When monoclinic molybdenum ruthenium iridium oxide MoRu$_{2}$IrO$_{8}$ (Pm) is calculated with DFT-r2SCAN, the ρ is 7.963 g/cm^3, the mean nearest-neighbour (NN) spacing is 1.943 Å, the lattice constant a is 4.535 Å, the b-axis length is 3.138 Å, the c lattice constant is 9.061 Å and the conventional unit-cell parameter β is 90.35 deg.
When cubic nickel silicide NiSi$_{2}$ (Fm-3m) is calculated with DFT-r2SCAN, the electronic DOS in a window of about ±0.2 eV centered on the Fermi energy is 0.271 states/eV per atom and the mean Fermi speed is 6.649 10⁵ m/s.
We ran DFT-PBEsol on a (110)-oriented alpha-CsCl surface (14.4 Å film) and found that its mean nearest-neighbour (NN) spacing is 3.489 Å, its film thickness (nucleus to nucleus) is 11.44 Å and its shortest interatomic distance is 3.478 Å.
When the neutral As vacancy in cubic BAs (32-atom cell) is calculated with DFT-PBEsol, the M$_{tot}$ per cell is 0.999 μB and the highest spin magnetic moment among all atomic sites is 0.040 μB.
When a Bi-on-Si substitution in rhombohedral SiC (R3m) (under +2% of biaxial strain in the (111) plane, 1 in 16) is calculated with HSE06+D3(BJ) (remark: doubtful), the M$_{tot}$ per cell is 0.000 μB and the highest spin magnetic moment among all atomic sites is 0.000 μB.
We ran PBE+D3(BJ) on La4AlGa3O12 (R-3) and found that its average electron effective mass is 0.56 m_0.
We ran DFT (LDA) on monoclinic indium aluminum oxide InAlO$_{3}$ (C2/m) and found that its theoretical band-gap energy is 2.26 eV.
We ran optB86b-vdW on a sheet of r-BN (R3m) (1 layer) and found that its conduction band minimum below the vacuum level is 1.73 eV. As measured, BN (cubic, F-43m) has an electron affinity of -0.3 eV.